- Hg2Nb2O7 pyrochlore: r2SCAN+rVV10 shear modulus 76 GPa, Young's modulus 199 GPa
- Bi2Hg3OF10 in P1: r2SCAN electronic permittivity by r2SCAN 3.63
- GeAs2Te4 in R-3m: r2SCAN+D4 net magnetic moment 0.00 μB per atom
- lanthanum aluminate (LaAlO3) in Imma, (121) surface: r2SCAN surface energy 1.50 J/m²